With r2SCAN, we obtain for Re2Pb2O9 (P-1) a formation energy from the elements of -1.66 eV/atom. Calculations on AlAg2BTe4 (I-4) with r2SCAN yield a net magnetization of 0.00 μB/atom. With HSE06, we obtain for TlNa3F6 (R3) a calculated Eg of 5.47 eV. With HSE06, we obtain for SbB3N3 (P3) a calculated minimum direct energy gap of 1.44 eV. With r2SCAN, we obtain for ScGaO3 (R3c) a highest piezoelectric coupling k² for thickness-longitudinal vibration of 6.9 %, a maximum longitudinal piezoelectric strain coefficient of 6.5 pC/N, a piezoelectric coefficient e33 along the direction of its maximum of 1.84 C m⁻², a maximum effective transverse piezoelectric coefficient e31,f of 0.29 C m⁻², a highest longitudinal piezoelectric g constant of 34.8 mV m/N and a highest thin-film figure of merit for energy harvesting (e31,f²/ε) of 0.5 GPa. With HSE06, we obtain for ordered CaSn0.5Ge0.5Te2 (Imma) a calculated minimum direct energy gap of 0.49 eV. Calculations on CrBeLuO4 (Pnma) (temperature: 300, mass of: Lu, mass: 52.0) with Boltzmann equation in r2SCAN, with Lu's mass set to 52 (remark: without scattering by spins) yield a directionally averaged κL at room temperature from the r2SCAN phonon BTE with one element's mass altered of 21.74 W/m-K, a maximum directional κL at room temperature from the r2SCAN phonon Boltzmann transport equation with one element's mass modified of 25.89 W/m-K, a minimum over directions of the lattice thermal conductivity κl at room temperature from r2SCAN Boltzmann transport with mass substitution on one element of 16.30 W/m-K, a lattice thermal conductivity anisotropy κ_max/κ_min at room temperature with one element's mass changed (BTE, r2SCAN) of 1.59, a mean phonon thermal conductivity of the isotopically pure crystal at room temperature from the Boltzmann transport equation in r2SCAN, with the mass of one element altered of 21.89 W/m-K and a r2SCAN phonon thermal conductivity in the a direction at room temperature from Boltzmann transport theory with one element's mass artificially altered of 23.04 W/m-K. Calculations on CuAg2SbSe4 (I-42m) with HSE06 yield a calculated Eg of 0.32 eV. With r2SCAN, we obtain for UInBa2S6 (P2_1/c) a volume per atom of 26.1 Å^3/atom. Calculations on Rh5Ga3O12 (R3) with r2SCAN yield a decomposition energy ΔEd (compound minus competing phases) of 40 meV per atom. With r2SCAN, we obtain for Mg3Al13O2 (P-3m1) a r2SCAN electron-phonon resistivity at room temperature in the lowest-resistivity direction, including any SOC correction of 5.19 μΩ·cm. Calculations on a Pd16S7(100) slab (I-43m) with r2SCAN yield a surface formation energy of 1.14 J/m2. Calculations on Tc4K3O12 (P23) with r2SCAN+rVV10 (remark: the magnetic order is undecided) yield a maximum magnetic moment on an individual atom of 0.18 Bohr magnetons, a saturation magnetization of 0.06 T, an absolute spin polarisation at the Fermi level of 4 % and an energy advantage of parallel spin alignment over the best alternative arrangement of 3 meV per magnetic atom. With r2SCAN+rVV10, we obtain for NaSnBr3 (R3c) (remark: without LO-TO splitting) a highest Γ-point phonon frequency of 177 cm-1. With r2SCAN+U, we obtain for Ta3TiCu2O11 (Cc) (temperature: 300) (remark: without scattering by spins) a largest principal value of the r2SCAN+U BTE lattice thermal conductivity tensor at room temperature of 2.35 W/m-K, an average lattice thermal conductivity of the isotopically pure crystal at room temperature (BTE, r2SCAN+U) of 2.19 W/m-K, an a-axis lattice thermal conductivity κ_lat at room temperature (r2SCAN+U, phonon BTE) of 1.88 W/m-K, a b-axis lattice thermal conductivity κl at room temperature from Boltzmann transport theory at the r²SCAN+U level of 2.35 W/m-K and a κL along c at room temperature (r2SCAN+U, phonon BTE) of 2.25 W/m-K. With G0W0@r2SCAN, we obtain for Sc4C3 (I-43d) a calculated direct bandgap Eg,dir (G0W0 with SOC) of 1.04 eV and a calculated energy of the minimum direct gap above Eg in G₀W₀ with SO coupling of 0.00 eV. With r2SCAN, of the electrons alone, at long wavelengths, we obtain for ordered Sr4BeGe0.5Si2.5O14B2 (P2) a n_max − n_min of 0.021 and a RI of 1.690. With optB86b-vdW, we obtain for Sn2GeAs2 (R-3m) a formation energy from the elements of -0.01 eV/atom. Calculations on CsAu2Cd2 (I4/mmm) with r2SCAN+rVV10 yield a formation energy from the elements of -0.21 eV/atom. Calculations on VMg4O5 (R-3m) (temperature: 300) with Boltzmann equation in PET-OMat, on a structure that the potential relaxed and DFT didn't yield an average fractional linewidth Γ/ω at room temperature from the phonon BTE with an ML potential of 0.89 %, a 4ph share of the total scattering rate of heat-carrying phonons at room temperature (phonon BTE with an ML potential) of 10.7 % and a κ-weighted median phonon MFP (MLIP, BTE, 300 K) of 17.8 nm. With r2SCAN, we obtain for ScAlTeO6 (P312) a volume per atom of 10.8 Å^3/atom. Calculations on Cr3Nd2O12 (Pba2) with r2SCAN+U yield a volume per atom of 16.2 Å^3/atom. Calculations on GaIn2BiO5 (P-6m2) with r2SCAN yield an absolute reflectance anisotropy between polarizations at 633 nm of 51 points, a mean interband contribution to Im ε between 800 and 2500 nm of 1.4, an average C_abs/V of a small sphere in water (λ = 700–1350 nm) of 11.7 μm² per μm³ and an average C_abs/V of a small sphere in water (λ = 400–700 nm) of 34.6 μm² per μm³. With r2SCAN, we obtain for RaTlO3 (Pm-3m) a formation energy from the elements of -1.44 eV/atom.